Calculated properties

We ran DFT-PBEsol on a neutral aluminum-on-platinum antisite defect (AlPt) in FeSi-type PtAl (32-atom supercell) and found that its density of states within about 0.4 eV of the Fermi level is 0.175 states/eV per atom. We ran DFT-r2SCAN on a freestanding sheet of HfSn2Te3S2Se and found that its density of states within about 0.4 eV of the Fermi level is 0.209 states/eV per atom.